With r²SCAN, we obtain for ordered CdSe0.25Te0.75 [#25] (-1.5% (100) biaxial strain) a mean electron mass of 0.09 m_e.
Calculations on GaCu2ScO4 [#164] (+3% biaxial strain parallel to (0001), zero out-of-plane strain) with r²SCAN yield a mean electron mass of 0.48 m_e.
With PBEsol, we obtain for ordered Si0.75Ge0.25O2 [#1] a mean electron mass of 0.66 m_e.
Calculations on WSSe [P-6m2] with PBE+D3(BJ) (remark: doubtful) yield a mean electron mass of 0.44 m_e.
With PBE+D3(BJ), we obtain for ZnCdMgS3 [#156] a mean electron mass of 0.19 m_e.
Calculations on BiCuNCl [#160] with LDA (remark: doubtful: the gap is so narrow that the bands may be inverted) yield a mean electron mass of 0.28 m_e.
Calculations on TiCl4 [#13] with GLLB-SC (remark: doubtful) yield a mean electron mass of 4.37 m_e.
Calculations on delafossite TaCuN2 [#166] (-1% [1-100] uniaxial strain) with r²SCAN (remark: doubtful) yield a mean electron mass of 0.34 m_e.
With PBE+D4, we obtain for Al2InSb3 [#156] a mean electron mass of 0.04 m_e.
With PBE, we obtain for Ta2AlLaO8 [#5] (+2% biaxial strain parallel to (100), zero out-of-plane strain) a mean electron mass of 1.07 m_e.
With LDA, we obtain for ordered AlP0.5As0.5 [#160] a mean electron mass of 0.32 m_e.
With PBE, we obtain for ordered SnZr0.5Ti0.5O3 [#25] (+1% [001] uniaxial strain) a mean electron mass of 0.34 m_e.
With RPBE, we obtain for AgNa3S2 [#72] a mean electron mass of 0.38 m_e.
Calculations on S [#154] with SCAN yield a mean electron mass of 1.34 m_e.
Calculations on TaNbO5 [P21/m] with optB88-vdW yield a mean electron mass of 0.59 m_e.
Calculations on SiO2 [#180] with PBE yield a mean electron mass of 0.52 m_e. Measurements on SiO2 (amorphous) find an electron mass of 0.5 m_e (film, tunnelling effective mass, thermally grown thin oxide, Fowler-Nordheim tunnelling).
Calculations on Zn6SeTe5 [#156] with PBE yield a mean electron mass of 0.12 m_e.
With PBEsol, we obtain for GeTiO3 [R-3] (-2% biaxial strain in the (0001) plane) a mean electron mass of 1.40 m_e.
With PBEsol, we obtain for InSc4YN6 [#8] a mean electron mass of 0.24 m_e.
With PBE, we obtain for wurtzite CdTe [#186] (-3% biaxial strain parallel to (0001), zero out-of-plane strain) a mean electron mass of 0.07 m_e. Experimentally, unstrained CdTe (F-43m) has an electron mass of 0.11 m_e (density-of-states).
With PBE, we obtain for K3Br2I [#139] a mean electron mass of 0.37 m_e.
Calculations on ZnSiN2 [#160] with PBEsol yield a mean electron mass of 0.22 m_e.
Calculations on ordered Hf0.4Zr0.2Ti0.4O2 [#160] with vdW-DF (remark: doubtful) yield a mean electron mass of 4.03 m_e.
With PBE, we obtain for Ti2AgLaO6 [#123] (+2.4% (001) biaxial strain) (remark: doubtful) a mean electron mass of 0.69 m_e.
With LAK, we obtain for ordered Si0.5Ge2.5P4 [#6] (remark: doubtful: the gap is so narrow that the bands may be inverted) a mean electron mass of 0.35 m_e.
With RPBE, we obtain for ordered CaZr0.5Ti0.5O3 [#99] (remark: doubtful) a mean electron mass of 0.76 m_e.
With PBE, we obtain for a 2D sheet of GeSb2SeTe3 a mean electron mass of 0.10 m_e.
With PBEsol, we obtain for MgO [R-3m] a mean electron mass of 0.40 m_e.
Calculations on Al3Sc2InN6 [#38] with r²SCAN yield a mean electron mass of 0.47 m_e.
Calculations on Al2O3 [#206] (same cell size and shape as Mn2O3) with PBEsol yield a mean electron mass of 0.32 m_e.
With LDA, we obtain for anatase HfO2 (at 9 GPa) a mean electron mass of 0.55 m_e.
With LDA, we obtain for AgLiH2 [#31] a mean electron mass of 0.23 m_e.